crystal  case  functional  mean Y-O bond length [Å]  mean Y-N bond length [Å]  shortest intermolecular C-H contact [Å]  shortest intermolecular H-H contact [Å]  shortest intermolecular O-H contact [Å]
solid Y(C9H15O2)3(phen) (C9H15O2 has SMILES CC(C)C(=O)C=C([O-])C(C)C)  molecular solid, P21/c, 4 f.u. per primitive cell, assumed isostructural with the dysprosium analogue  rev-vdW-DF2  2.313  2.559  2.62  2.13  2.43